- Sr2Pb4I5Br7 (Pm): DFT-LDA (remark: doubtful: it includes the strain energy of another functional's geometry) formation energy referenced to the R-3m phases of SrPb2Br6 and SrPb2I6 7.117 meV/atom